Simulation summary

a mean-field microkinetic model on RPBE//rev-vdW-DF2 (worse than guessing on published processes) gives thermal ALD of Ni on Ni(111) from Ni(dmap)2, then O2, then H2 (doses: 10 Pa for 2 s then 100 Pa for 10 s then 100 Pa for 10 s, with 5 s purges, dmap: 1-dimethylamino-2-propoxide) (remark: this model missed its lab check; the model has no sink for the precursor's carbon, so any that stays limits growth; no growth of Ni; that may be false, as this functional puts deposition too far uphill) a net growth per cycle (GPC) of Ni at 100 °C of 0.00 atoms/nm², a net growth per cycle (GPC) of Ni at 200 °C of 0.00 atoms/nm², a net growth per cycle (GPC) of Ni at 300 °C of 0.00 atoms/nm² and a net growth per cycle (GPC) of Ni at 400 °C of 0.00 atoms/nm².